Computed values

* Pd2RuPtGe4 (palladium ruthenium platinum germanide) in Pm: PBEsol density of states within about 0.2 eV of the Fermi energy 0.363 states/eV per atom